Simulation summary

[MS2] monoclinic Co2PtNiSi4 (Pm, no. 6): density of states N(E) averaged over approximately E_F ± 0.4 eV = 0.216 states/eV per atom